Calculated properties

Q: What does DFT-r2SCAN give for YCuS2 (P212121)?
A: The Y-site Vzz is 3.47 ×10²¹ V/m², the ηQ(Y) is 0.66, the Cu-site Vzz is 2.65 ×10²¹ V/m², the ηQ(Cu) is 0.67, the unsigned quadrupole coupling constant (QCC) of Cu is 14.1 MHz and the highest pure quadrupole resonance frequency of copper is 7.55 MHz.

Q: What does DFT-r2SCAN give for LaYAu3 (No. 63)?
A: The bulk modulus B is 84 GPa.